Within DFT (r2SCAN), Si: silicon with 2 O and 1 Si added, structure 7d0e8b is found to have a total energy change from the initial state of -0.90 eV.
Within PET-MAD corrected by r2SCAN+rVV10, by classical dynamics, monoclinic Cu3KTe2 in C2/m (element: Cu, temperature: 600, vacancies: 4) (remark: the mean slope of a curved Arrhenius plot) is found to have an activation energy of copper self-diffusion with 4% vacancies on the copper sublattice from molecular dynamics with a DFT-corrected interatomic potential of 0.37 eV.
Within Quantum ESPRESSO (PBE, charged gate), F|Si4|H at −1% strain with 15×10¹² electrons per cm² is found to have a Stark-effect gap shift ΔEg of 31 meV, a Vg of 0.0171 V and a capacitance-equivalent thickness t_CET of 1.82 nm.
Within VASP (PBE), CN-terminated Si(111) at a strain of −1% is found to have a ΔE_graft of 0.114 eV per site, an ionization energy of 8.84 eV and an electron affinity energy of 8.36 eV.
Within hybrid DFT (HSE06), orthorhombic AlTlO2 in Ima2 is found to have a total magnetic moment per atom of 0.00 μ_B/atom.
threefold vacancy beside Sn in HfO2 at Δμ(O) = −3 eV was studied in our DFT code (r2SCAN, Freysoldt), where its thermal trap depth (1st electron) equals 2.06 eV, its ionic relaxation energy for the first excess electron equals 1.53 eV, its effective Hubbard U of the defect equals -0.531 eV and its binding energy equals 0.379 eV.
Within an estimate of Eu²⁺'s light (r2SCAN+U ΔSCF and a learned potential's force constants, scaled to measurement), orthorhombic KRbS in Pnma is found to have an estimated Eem(Eu²⁺, 5d → 4f) of 2.35 eV.
Within VASP (PBEsol), Li-doped (10^17 cm⁻³) CdTe alloyed with 40% CdSe and grown at 1000 °C with an anion share of 0.65 is found to have a log₁₀ of the hole density in cm⁻³ of 17.24, an acceptor transition level relative to the VBM of 0.0597 eV, a log10 concentration at the solubility limit (at./cm³) of 21.45 and a supersaturation expressed as a chemical potential difference of -1.04 eV.